| formula | symmetry | case | functional | remark | result | measured |
|---|---|---|---|---|---|---|
| HfTiVN₃ | #156 | - | HISS | - | lowest ω_opt(Γ) (< 0 if imaginary) 121.7 1/cm | - |
| W₂CSi | #26 | with the lattice vectors of Ti₂CSi | HSE06 | - | density of states within about 0.2 eV of the Fermi energy 0.365 states/eV per atom | - |
| TlBiF₄ | #123 | - | PBEsol | - | E_form -2.22 eV/atom | - |
| Al₂B | #194 | - | HSE06+D3(BJ) | doubtful | density of states within about 0.2 eV of the Fermi energy 0.322 states/eV per atom | - |
| Sb₂O₅ | #15 | - | PBEsol | without LO-TO splitting | highest-frequency Γ mode without LO–TO splitting 815 1/cm | - |
| Ta2VMoC4 | R3m | - | r2SCAN | - | density of states within about 0.2 eV of the Fermi energy 0.399 states/eV per atom | - |
| PdIrGe₂ | #26 | - | PBEsol+DMFT | - | maximum long-time d-shell magnetic moment in the paramagnetic phase 0.000 μB; largest instantaneous d-shell magnetic moment 0.776 μB; quasiparticle mass enhancement factor m*/mb 1.006 | - |
| RuIrAu2 | I-4m2 | - | HSE06 | - | E_form 0.50 eV/atom | - |
| Nb₄Mn | #87 | +3% (001) biaxial strain | r2SCAN | - | εzz (z normal to the (001) plane) -2.860 % | - |
| KAlO₂ | #5 | - | r2SCAN | - | lowest ω_opt(Γ) (< 0 if imaginary) 53.84 1/cm; ⟨ε∞⟩ 2.183; isotropically averaged refractive index n(λ → ∞) 1.478 | KAlO2 (cubic, Fd-3m): refractive index = 1.603 (single crystal, at 589 nm) |
| In₄Au₄BiSb₃ | #215 | - | HSE03 | without LO-TO splitting | highest-frequency Γ mode without LO–TO splitting 133 1/cm | - |
| Pb₃ZnSTe₂Se | #6 | - | r2SCAN+rVV10+SOC | - | Pb₃ZnSTe₃–Pb₃ZnSSe₃ mixing energy (Amm2 endmembers as reference) 11.76 meV atom⁻¹ | - |
| MnNi₇ | #225 | - | r2SCAN | - | cell volume per atom 10.8 Å³ per atom | - |
| In₃GaSe₂S₂ | #160 | -1.5% axial strain in the [112̄0] direction | PET-OMat-S+D3(BJ) (machine-learned potential) | - | strain energy per atom 1.216 meV atom⁻¹; uniaxial stress σ (positive in tension) -1.005 GPa | - |
| CsGaTe2 | C2/c | - | PBEsol | - | calculated direct band gap 1.517 eV | - |
| ScCa₂BiO₆ | #146 | - | RPA@r2SCAN | - | E_form -2.67 eV/atom | - |